Relaxed structures from a DFT study of interstitial N at the threading edge (a-type) dislocation in GaN (P63mc)

They can include metastable forms and reference structures, such as a clean host or a free molecule. Learned potentials proposed many of the starting structures, and made any amorphous part.

The defect in the dipole's cell (Ga340N341, net moment 1 μB), relaxed in r2SCAN:
681
Lattice="27.1075 0 -0.0001 1.6682 27.6389 -0.0003 0 0 10.3674" pbc="T T T"
Ga 19.43 0.191 0
Ga 16.037 0.351 0.004
Ga 12.645 0.545 0.004
Ga 9.26 0.703 0.001
Ga 17.805 2.958 -0.001
Ga 14.447 3.114 0
Ga 7.587 3.467 -0.001
Ga 21.16 8.384 0
Ga 18.037 8.451 0.002
Ga 14.955 8.594 0.002
Ga 19.646 11.199 0.006
Ga 22.713 11.158 0.001
Ga 16.617 11.348 0.005
Ga 13.625 11.546 0.001
Ga 21.191 13.939 0.009
Ga 18.191 14.104 0.011
Ga 15.205 14.307 0.007
Ga 12.223 14.521 0.002
Ga 19.763 16.846 0.02
Ga 16.79 17.068 0.019
Ga 13.785 17.257 0.01
Ga 10.733 17.381 0.003
Ga 18.482 19.812 0.029
Ga 15.437 19.988 0.017
Ga 12.338 20.115 0.007
Ga 9.207 20.173 -0.001
Ga 20.691 22.439 0.026
Ga 17.365 22.64 0.011
Ga 14.089 22.805 0.007
Ga 10.844 22.898 0.001
Ga 19.298 25.219 0.006
Ga 15.901 25.419 0.007
Ga 9.238 25.636 -0.001
Ga 12.552 25.577 0.003
Ga 21.394 19.536 0.182
N 22.29 21.318 0.154
N 24.095 19.51 1.839
N 21.16 8.387 1.95
N 24.295 8.405 1.946
N 27.408 8.52 1.942
N 14.948 8.608 1.95
N 3.34 8.736 1.935
N 11.936 8.821 1.936
N 6.168 9.145 1.891
N 9.123 9.204 1.885
N 19.649 11.208 1.947
N 22.711 11.166 1.941
N 25.765 11.249 1.934
N 16.622 11.363 1.949
N 1.663 11.458 1.932
N 13.631 11.568 1.943
N 4.594 11.774 1.919
N 10.697 11.841 1.923
N 7.638 11.929 1.916
N 21.191 13.947 1.94
N 24.222 13.968 1.925
N 27.21 14.181 1.924
N 3.066 14.461 1.925
N 12.235 14.542 1.94
N 6.103 14.631 1.927
N 9.186 14.655 1.932
N 22.706 16.659 1.912
N 25.671 16.88 1.906
N 1.523 17.173 1.919
N 4.561 17.349 1.929
N 7.645 17.42 1.936
N 10.734 17.394 1.943
N 27.002 19.877 1.902
N 2.95 20.055 1.925
N 6.066 20.154 1.937
N 9.203 20.176 1.945
N 24.875 22.443 1.897
N 20.372 22.558 1.931
N 28.181 22.669 1.927
N 4.349 22.822 1.941
N 7.6 22.898 1.95
N 2.552 25.403 1.949
N 19.432 0.16 1.97
N 22.781 0.154 1.964
N 16.039 0.32 1.97
N 26.188 0.307 1.957
N 2.495 0.497 1.958
N 12.645 0.515 1.969
N 5.896 0.672 1.967
N 9.258 0.683 1.97
N 17.807 2.933 1.965
N 21.119 2.877 1.961
N 24.437 2.912 1.959
N 0.704 3.049 1.959
N 14.447 3.086 1.965
N 4.122 3.246 1.964
N 11.042 3.286 1.969
N 7.586 3.456 1.98
N 19.511 5.635 1.958
N 22.763 5.617 1.956
N 16.248 5.729 1.961
N 26.036 5.68 1.955
N 2.254 5.832 1.959
N 12.935 5.897 1.964
N 5.671 6.103 1.972
N 9.522 6.172 1.972
N 18.035 8.458 1.952
N 18.194 14.112 1.95
N 15.213 14.327 1.95
N 19.743 16.836 1.953
N 16.783 17.083 1.961
N 13.786 17.274 1.951
N 18.418 19.814 1.967
N 15.407 20 1.959
N 12.327 20.123 1.952
N 17.303 22.633 1.973
N 14.067 22.8 1.963
N 10.836 22.89 1.957
N 22.758 24.997 1.979
N 19.287 25.195 1.977
N 26.243 25.2 1.952
N 15.894 25.396 1.97
N 5.915 25.56 1.955
N 9.235 25.618 1.961
N 12.548 25.559 1.966
N 21.298 19.571 2.06
Ga 23.446 21.198 2.457
Ga 19.454 2.019 2.592
Ga 22.781 2.012 2.588
Ga 26.152 2.146 2.588
Ga 16.093 2.164 2.595
Ga 2.451 2.333 2.591
Ga 12.703 2.357 2.597
Ga 5.884 2.527 2.596
Ga 9.287 2.542 2.598
Ga 21.132 4.723 2.591
Ga 17.858 4.78 2.593
Ga 24.411 4.756 2.589
Ga 0.625 4.884 2.589
Ga 14.549 4.924 2.593
Ga 4.016 5.078 2.595
Ga 11.164 5.125 2.596
Ga 7.572 5.318 2.634
Ga 19.576 7.477 2.595
Ga 22.734 7.458 2.592
Ga 25.89 7.519 2.59
Ga 16.438 7.569 2.596
Ga 1.906 7.655 2.591
Ga 13.347 7.72 2.595
Ga 4.938 7.867 2.593
Ga 10.349 7.927 2.592
Ga 21.17 10.222 2.595
Ga 24.262 10.24 2.59
Ga 18.091 10.296 2.599
Ga 27.331 10.357 2.587
Ga 15.057 10.451 2.597
Ga 3.234 10.575 2.584
Ga 12.066 10.659 2.59
Ga 6.153 10.941 2.586
Ga 9.149 10.987 2.586
Ga 19.651 13.034 2.6
Ga 22.714 12.989 2.591
Ga 25.772 13.076 2.582
Ga 16.642 13.201 2.6
Ga 1.665 13.296 2.579
Ga 13.656 13.409 2.595
Ga 4.627 13.588 2.584
Ga 10.683 13.648 2.592
Ga 7.65 13.726 2.587
Ga 21.184 15.756 2.597
Ga 24.243 15.779 2.574
Ga 18.198 15.942 2.605
Ga 27.23 16.012 2.571
Ga 15.226 16.168 2.603
Ga 3.089 16.289 2.577
Ga 6.119 16.448 2.585
Ga 12.229 16.367 2.597
Ga 9.184 16.472 2.591
Ga 22.681 18.442 2.577
Ga 19.798 18.659 2.631
Ga 25.638 18.699 2.553
Ga 16.856 18.922 2.612
Ga 1.475 19.007 2.567
Ga 13.833 19.107 2.601
Ga 4.533 19.177 2.579
Ga 7.639 19.246 2.586
Ga 10.751 19.221 2.593
Ga 18.84 21.591 2.61
Ga 26.618 21.674 2.555
Ga 15.634 21.822 2.596
Ga 2.757 21.876 2.568
Ga 5.994 21.982 2.579
Ga 9.215 22.007 2.588
Ga 12.426 21.952 2.593
Ga 20.966 24.253 2.618
Ga 24.573 24.253 2.572
Ga 17.525 24.453 2.596
Ga 28.01 24.489 2.57
Ga 14.178 24.631 2.595
Ga 4.27 24.652 2.578
Ga 7.587 24.733 2.586
Ga 10.877 24.726 2.591
Ga 22.772 26.893 2.589
Ga 19.363 27.043 2.592
Ga 26.188 27.04 2.584
Ga 2.497 27.234 2.584
Ga 15.964 27.232 2.596
Ga 5.895 27.401 2.587
Ga 12.586 27.403 2.594
Ga 9.246 27.464 2.591
Ga 7.662 8.44 2.716
N 23.425 21.278 4.4
N 26.154 2.178 4.549
N 21.133 4.736 4.549
N 24.41 4.774 4.547
N 0.621 4.907 4.547
N 19.578 7.475 4.542
N 22.733 7.459 4.54
N 25.885 7.518 4.535
N 1.891 7.647 4.53
N 16.448 7.562 4.541
N 13.371 7.706 4.534
N 4.91 7.844 4.522
N 10.39 7.898 4.52
N 7.671 8.147 4.511
N 21.168 10.211 4.537
N 24.266 10.229 4.532
N 18.086 10.28 4.54
N 27.341 10.34 4.527
N 15.053 10.43 4.539
N 3.247 10.555 4.524
N 12.061 10.639 4.53
N 6.172 10.895 4.504
N 9.139 10.946 4.502
N 19.641 13.014 4.538
N 22.717 12.973 4.529
N 25.79 13.055 4.519
N 16.628 13.178 4.542
N 1.685 13.275 4.52
N 13.643 13.387 4.537
N 4.647 13.562 4.516
N 10.672 13.626 4.523
N 7.654 13.704 4.515
N 21.177 15.728 4.531
N 24.263 15.748 4.504
N 18.181 15.915 4.546
N 27.244 15.994 4.509
N 15.218 16.148 4.546
N 3.104 16.269 4.517
N 12.22 16.349 4.537
N 6.127 16.433 4.522
N 9.182 16.458 4.528
N 22.723 18.381 4.488
N 25.632 18.688 4.479
N 1.475 18.991 4.509
N 13.837 19.094 4.549
N 4.534 19.167 4.524
N 7.64 19.24 4.533
N 10.752 19.213 4.54
N 26.607 21.689 4.517
N 2.753 21.883 4.528
N 5.993 21.989 4.537
N 9.217 22.012 4.545
N 24.568 24.301 4.541
N 28.007 24.52 4.536
N 4.27 24.675 4.542
N 7.588 24.75 4.548
N 26.19 27.075 4.549
N 2.499 27.27 4.547
N 19.452 2.041 4.557
N 22.783 2.035 4.553
N 16.093 2.191 4.557
N 2.452 2.368 4.553
N 12.704 2.386 4.561
N 5.886 2.551 4.565
N 9.286 2.563 4.568
N 17.861 4.794 4.551
N 14.556 4.942 4.552
N 4.013 5.107 4.557
N 11.17 5.149 4.56
N 7.579 5.328 4.592
N 19.771 18.609 4.561
N 16.871 18.909 4.559
N 18.902 21.608 4.574
N 15.656 21.823 4.562
N 12.434 21.955 4.553
N 20.972 24.258 4.575
N 17.537 24.478 4.567
N 14.183 24.648 4.56
N 10.879 24.741 4.554
N 22.769 26.914 4.562
N 19.365 27.074 4.559
N 15.965 27.261 4.561
N 5.898 27.428 4.553
N 12.586 27.426 4.561
N 9.247 27.485 4.557
Ga 24.056 19.586 5.091
Ga 26.983 19.864 5.144
Ga 24.803 22.432 5.093
Ga 19.432 0.193 5.187
Ga 22.787 0.186 5.178
Ga 26.192 0.342 5.177
Ga 16.032 0.358 5.191
Ga 2.498 0.532 5.179
Ga 12.643 0.546 5.188
Ga 5.898 0.694 5.182
Ga 9.259 0.704 5.185
Ga 21.121 2.898 5.181
Ga 24.441 2.938 5.178
Ga 17.805 2.958 5.184
Ga 0.705 3.081 5.178
Ga 14.446 3.115 5.184
Ga 4.124 3.28 5.18
Ga 11.042 3.319 5.182
Ga 7.587 3.467 5.183
Ga 19.513 5.644 5.181
Ga 22.763 5.628 5.179
Ga 16.253 5.738 5.18
Ga 26.033 5.694 5.176
Ga 2.249 5.846 5.172
Ga 12.942 5.908 5.174
Ga 5.674 6.127 5.169
Ga 9.517 6.206 5.168
Ga 18.037 8.449 5.186
Ga 21.16 8.383 5.184
Ga 24.294 8.401 5.181
Ga 27.406 8.51 5.179
Ga 14.954 8.592 5.186
Ga 3.335 8.717 5.178
Ga 11.948 8.799 5.181
Ga 6.205 9.089 5.161
Ga 9.1 9.15 5.157
Ga 19.644 11.193 5.19
Ga 22.713 11.154 5.185
Ga 25.776 11.234 5.179
Ga 16.614 11.343 5.19
Ga 1.675 11.44 5.174
Ga 13.624 11.545 5.185
Ga 4.618 11.746 5.172
Ga 10.681 11.813 5.177
Ga 7.642 11.904 5.172
Ga 21.189 13.925 5.192
Ga 24.236 13.947 5.178
Ga 18.182 14.087 5.198
Ga 27.226 14.165 5.168
Ga 15.201 14.304 5.191
Ga 3.086 14.439 5.171
Ga 12.221 14.521 5.186
Ga 6.114 14.614 5.175
Ga 9.182 14.64 5.18
Ga 22.724 16.619 5.187
Ga 19.734 16.786 5.222
Ga 25.673 16.875 5.154
Ga 16.779 17.063 5.203
Ga 1.534 17.154 5.163
Ga 4.568 17.336 5.173
Ga 13.779 17.255 5.195
Ga 7.647 17.41 5.179
Ga 10.73 17.381 5.187
Ga 18.451 19.791 5.243
Ga 2.941 20.047 5.165
Ga 15.422 19.985 5.206
Ga 12.332 20.115 5.193
Ga 6.063 20.151 5.176
Ga 9.203 20.173 5.184
Ga 17.32 22.646 5.214
Ga 28.169 22.683 5.153
Ga 4.345 22.835 5.169
Ga 14.079 22.807 5.195
Ga 7.6 22.909 5.178
Ga 10.84 22.898 5.186
Ga 22.78 25.041 5.193
Ga 26.244 25.23 5.169
Ga 19.267 25.253 5.208
Ga 2.551 25.434 5.172
Ga 15.892 25.423 5.194
Ga 5.916 25.583 5.177
Ga 9.237 25.636 5.183
Ga 12.549 25.578 5.188
Ga 21.333 19.3 5.313
Ga 20.447 22.552 5.319
N 24.105 19.538 7.031
N 22.782 0.157 7.147
N 26.187 0.306 7.141
N 2.495 0.497 7.142
N 17.806 2.936 7.148
N 21.12 2.879 7.145
N 24.438 2.913 7.142
N 0.704 3.049 7.142
N 14.445 3.089 7.149
N 4.122 3.246 7.148
N 19.512 5.636 7.142
N 22.763 5.618 7.139
N 16.248 5.73 7.145
N 26.036 5.68 7.139
N 2.254 5.832 7.143
N 12.935 5.899 7.148
N 21.16 8.388 7.134
N 24.295 8.406 7.129
N 18.035 8.46 7.136
N 27.409 8.52 7.126
N 14.949 8.61 7.134
N 3.34 8.736 7.119
N 11.937 8.823 7.12
N 6.168 9.145 7.075
N 9.123 9.205 7.069
N 19.65 11.212 7.131
N 22.711 11.168 7.124
N 25.766 11.249 7.118
N 16.624 11.368 7.134
N 1.663 11.459 7.115
N 13.632 11.57 7.127
N 4.594 11.774 7.103
N 10.698 11.842 7.107
N 7.638 11.929 7.1
N 21.194 13.951 7.123
N 24.224 13.968 7.109
N 18.201 14.126 7.137
N 27.21 14.181 7.107
N 15.217 14.331 7.134
N 3.066 14.462 7.109
N 12.237 14.544 7.124
N 6.104 14.631 7.111
N 9.187 14.656 7.116
N 22.715 16.657 7.102
N 25.67 16.88 7.086
N 16.794 17.091 7.143
N 1.524 17.174 7.104
N 4.562 17.349 7.113
N 13.792 17.276 7.135
N 7.647 17.42 7.12
N 10.737 17.394 7.127
N 21.381 19.624 7.128
N 27.011 19.879 7.081
N 15.425 20.001 7.146
N 2.953 20.056 7.107
N 12.335 20.122 7.137
N 6.068 20.154 7.12
N 9.206 20.176 7.129
N 24.829 22.434 7.085
N 28.177 22.672 7.111
N 4.348 22.822 7.125
N 14.079 22.797 7.149
N 7.601 22.898 7.134
N 10.84 22.889 7.141
N 26.241 25.195 7.135
N 2.551 25.403 7.133
N 5.915 25.56 7.138
N 9.236 25.617 7.145
N 12.55 25.558 7.15
N 19.431 0.166 7.155
N 16.035 0.33 7.154
N 12.644 0.517 7.153
N 5.896 0.671 7.15
N 9.258 0.683 7.154
N 11.042 3.287 7.153
N 7.586 3.456 7.164
N 5.671 6.103 7.155
N 9.522 6.173 7.156
N 19.764 16.868 7.151
N 18.455 19.833 7.164
N 20.586 22.466 7.159
N 17.333 22.633 7.161
N 22.766 25.01 7.161
N 19.279 25.22 7.164
N 15.894 25.398 7.154
Ga 25.652 18.697 7.716
Ga 23.465 21.191 7.702
Ga 26.615 21.673 7.717
Ga 2.756 21.876 7.749
Ga 24.563 24.259 7.75
Ga 19.454 2.022 7.776
Ga 22.782 2.014 7.772
Ga 26.152 2.146 7.771
Ga 16.091 2.168 7.78
Ga 2.451 2.333 7.775
Ga 12.703 2.358 7.781
Ga 5.884 2.527 7.78
Ga 9.287 2.542 7.782
Ga 21.132 4.724 7.775
Ga 17.858 4.782 7.776
Ga 24.412 4.757 7.772
Ga 0.625 4.883 7.773
Ga 14.548 4.926 7.777
Ga 4.016 5.078 7.779
Ga 11.164 5.126 7.78
Ga 7.572 5.318 7.818
Ga 19.576 7.478 7.779
Ga 22.734 7.459 7.776
Ga 25.891 7.519 7.774
Ga 16.439 7.571 7.78
Ga 1.906 7.655 7.775
Ga 13.348 7.722 7.779
Ga 4.938 7.867 7.777
Ga 10.349 7.928 7.776
Ga 21.17 10.223 7.78
Ga 24.262 10.241 7.774
Ga 18.092 10.298 7.783
Ga 27.332 10.356 7.771
Ga 15.059 10.454 7.781
Ga 3.234 10.575 7.768
Ga 12.067 10.661 7.774
Ga 6.153 10.941 7.769
Ga 9.15 10.987 7.77
Ga 19.654 13.039 7.786
Ga 22.714 12.991 7.776
Ga 25.773 13.075 7.767
Ga 16.647 13.209 7.785
Ga 1.666 13.296 7.762
Ga 13.66 13.412 7.779
Ga 4.628 13.588 7.767
Ga 10.685 13.649 7.775
Ga 7.651 13.726 7.771
Ga 21.19 15.759 7.789
Ga 24.25 15.776 7.765
Ga 18.213 15.962 7.797
Ga 27.232 16.012 7.752
Ga 15.236 16.174 7.786
Ga 3.09 16.289 7.761
Ga 6.12 16.448 7.768
Ga 12.233 16.369 7.781
Ga 9.186 16.472 7.774
Ga 22.707 18.443 7.759
Ga 19.866 18.719 7.823
Ga 16.886 18.932 7.801
Ga 1.48 19.009 7.75
Ga 13.846 19.109 7.786
Ga 4.535 19.177 7.762
Ga 7.642 19.247 7.77
Ga 10.756 19.222 7.777
Ga 18.938 21.631 7.795
Ga 15.659 21.825 7.786
Ga 5.995 21.982 7.763
Ga 9.218 22.007 7.771
Ga 12.434 21.952 7.778
Ga 20.957 24.226 7.783
Ga 17.534 24.459 7.783
Ga 28.008 24.491 7.754
Ga 14.182 24.63 7.78
Ga 4.27 24.652 7.762
Ga 7.587 24.733 7.769
Ga 10.878 24.725 7.775
Ga 22.771 26.895 7.773
Ga 19.36 27.049 7.783
Ga 26.186 27.039 7.764
Ga 2.497 27.234 7.767
Ga 15.965 27.233 7.781
Ga 5.895 27.401 7.771
Ga 12.587 27.402 7.778
Ga 9.246 27.463 7.775
Ga 7.662 8.44 7.9
N 25.679 18.667 9.644
N 23.478 21.294 9.649
N 19.452 2.042 9.741
N 22.784 2.039 9.737
N 16.093 2.189 9.742
N 26.155 2.18 9.733
N 2.453 2.368 9.737
N 12.704 2.385 9.745
N 5.886 2.551 9.749
N 21.133 4.737 9.733
N 17.861 4.795 9.735
N 24.411 4.775 9.731
N 0.621 4.908 9.731
N 14.557 4.942 9.737
N 4.013 5.107 9.741
N 11.171 5.149 9.744
N 19.578 7.476 9.726
N 22.732 7.46 9.723
N 25.884 7.519 9.719
N 1.891 7.648 9.713
N 16.449 7.564 9.725
N 13.372 7.707 9.718
N 4.91 7.844 9.705
N 10.391 7.898 9.704
N 7.671 8.147 9.695
N 21.168 10.213 9.721
N 24.266 10.231 9.716
N 18.088 10.284 9.724
N 27.34 10.341 9.711
N 15.056 10.433 9.723
N 3.248 10.554 9.707
N 12.063 10.64 9.713
N 6.173 10.895 9.688
N 9.14 10.947 9.686
N 19.646 13.021 9.722
N 22.716 12.977 9.713
N 25.787 13.059 9.704
N 16.636 13.187 9.726
N 1.688 13.272 9.703
N 13.647 13.389 9.721
N 4.649 13.562 9.7
N 10.673 13.626 9.707
N 7.656 13.704 9.699
N 21.185 15.741 9.715
N 24.257 15.761 9.693
N 18.205 15.938 9.733
N 27.254 15.986 9.69
N 15.227 16.151 9.73
N 3.109 16.267 9.7
N 6.13 16.432 9.706
N 12.225 16.35 9.721
N 9.184 16.458 9.712
N 22.708 18.431 9.673
N 16.891 18.911 9.743
N 1.488 18.991 9.693
N 13.847 19.096 9.733
N 4.54 19.167 9.707
N 7.644 19.24 9.716
N 10.756 19.213 9.724
N 26.612 21.682 9.685
N 15.67 21.827 9.748
N 2.755 21.882 9.71
N 5.995 21.989 9.721
N 9.219 22.012 9.728
N 12.439 21.956 9.736
N 24.572 24.309 9.723
N 28.006 24.52 9.72
N 14.186 24.649 9.744
N 4.27 24.675 9.725
N 10.88 24.741 9.738
N 7.589 24.751 9.731
N 22.774 26.922 9.748
N 26.192 27.083 9.73
N 2.5 27.271 9.73
N 15.966 27.26 9.746
N 5.898 27.429 9.736
N 12.587 27.426 9.745
N 9.248 27.485 9.741
N 9.286 2.563 9.752
N 7.58 5.328 9.775
N 19.86 18.675 9.75
N 18.935 21.629 9.756
N 20.98 24.276 9.751
N 17.543 24.482 9.753
N 19.366 27.068 9.75
Ga 6.206 9.089 10.345
Ga 9.1 9.15 10.341
Ga 25.687 16.857 10.343
Ga 1.539 17.152 10.347
Ga 24.122 19.493 10.305
Ga 27.003 19.86 10.336
Ga 24.909 22.486 10.325
Ga 28.179 22.684 10.338
Ga 22.787 0.189 10.361
Ga 26.194 0.346 10.361
Ga 2.498 0.532 10.362
Ga 5.898 0.694 10.365
Ga 21.121 2.898 10.364
Ga 24.441 2.94 10.362
Ga 0.706 3.082 10.362
Ga 4.124 3.281 10.363
Ga 11.042 3.319 10.366
Ga 19.513 5.645 10.365
Ga 22.762 5.629 10.363
Ga 16.253 5.739 10.364
Ga 26.033 5.695 10.36
Ga 2.249 5.847 10.356
Ga 12.943 5.908 10.357
Ga 5.674 6.127 10.353
Ga 9.517 6.206 10.351
Ga 24.294 8.403 10.364
Ga 27.406 8.511 10.363
Ga 3.335 8.717 10.362
Ga 11.949 8.8 10.365
Ga 25.774 11.237 10.362
Ga 1.676 11.438 10.358
Ga 4.618 11.746 10.355
Ga 10.682 11.813 10.361
Ga 7.643 11.904 10.356
Ga 24.232 13.956 10.362
Ga 27.229 14.16 10.353
Ga 3.088 14.438 10.354
Ga 6.115 14.614 10.359
Ga 9.183 14.64 10.363
Ga 22.716 16.664 10.362
Ga 4.571 17.335 10.357
Ga 7.649 17.41 10.363
Ga 2.95 20.048 10.351
Ga 6.067 20.151 10.36
Ga 4.347 22.836 10.353
Ga 7.602 22.909 10.362
Ga 22.764 25.045 10.366
Ga 26.25 25.246 10.354
Ga 2.553 25.435 10.356
Ga 5.917 25.583 10.361
